GGA-PBE predicts that orthorhombic ordered Hf₀.₇₅Zr₀.₂₅O₂ (space group Amm2, No. 38) (+1.5% (001) biaxial strain, out-of-plane dimension fixed) has a mean distance to the nearest neighbour of 2.079 Å, a shortest distance from Hf to its first shell of neighbours of 2.074 Å and a longest distance from Hf to its first shell of neighbours of 2.079 Å. GGA-PBEsol gives orthorhombic Bi1 Ga1 P1 Sb1 (space group Pmm2, No. 25) (with the lattice vectors of InGaPSb) a mean distance to the nearest neighbour of 2.460 Å and a mean distance from the Bi site to its 4 nearest neighbours of 2.783 Å.